First-principles data

La2Cu4InAl3 (P-4m2) by r2SCAN -> g(E_F) 0.67 per eV per atom
Fe4SrSi6 (I-42m, No. 121) by r2SCAN -> g(E_F) 0.070 per eV per atom
AgRhCa3 (Fmmm, No. 69) by r2SCAN -> g(E_F) 0.48 per eV per atom
SnIn5Sr5 (P-6m2, No. 187) by r2SCAN -> g(E_F) 0.44 per eV per atom
GaAu (Pnma, No. 62) by r2SCAN -> g(E_F) 0.24 per eV per atom
GaZrHf4 (C2/m, No. 12) by r2SCAN -> g(E_F) 0.85 per eV per atom
LaPd2Si (Cmcm) by r2SCAN -> g(E_F) 0.59 per eV per atom
MgEr2 (I4/mmm, No. 139) by r2SCAN -> g(E_F) 0.71 per eV per atom
AgZn6Al (P4/mmm) by r2SCAN -> g(E_F) 0.30 per eV per atom
Fe4Ca3Si4 (I-43m, No. 217) by r2SCAN -> g(E_F) 0.71 per eV per atom
SnTa2 (I4/mmm, No. 139) by r2SCAN -> g(E_F) 0.37 per eV per atom
RuY2 (I4/mcm, No. 140) by r2SCAN -> g(E_F) 0.62 per eV per atom
ZrTaB3 (Cmcm) by r2SCAN -> g(E_F) 0.14 per eV per atom
CuCo3Zr4 (Pmm2, No. 25) by r2SCAN -> g(E_F) 0.79 per eV per atom
InNi4Ca2Sb3 (P-4m2, No. 115) by r2SCAN -> g(E_F) 0.55 per eV per atom
AlMnSr2Se5 (Cmc2_1, No. 36) by r²SCAN+rVV10 -> g(E_F) 0.38 per eV per atom